DFT results

Compound & Symmetry & Case & Functional & Remark & Result & experimental value \\
\hline
V2AlC & R3m & - & GGA-PBEsol & - & Debye temperature from elastic wave velocities 760.7 K & V2AlC (211 MAX phase, P63/mmc): Debye temperature 658 K (calorimetric) \\
cubic SrTiO3 & Pm-3m & Zr substituting for Sr, 1 in 8 & r²SCAN+D3(BJ) & doubtful: the moment doesn't fit the electron count, so bands are partly filled on this k-mesh & net spin magnetisation per cell 0.667 μB; highest spin moment of any atom 0.386 μB & - \\
nickel carbodiimide & Cmcm, No. 63 & neutral carbon-on-nickel antisite, relative to the pure elements, supercell of 32 atoms & BEEF-vdW & doubtful: it includes the strain energy of another functional's geometry & E_f 2.95 eV & - \\
VCr & Fd-3m, No. 227 & (111)-oriented surface, film thickness 10.0 Å & SevenNet-0 (machine-learned potential) & - & surface formation energy 3.05 J m-2 & - \\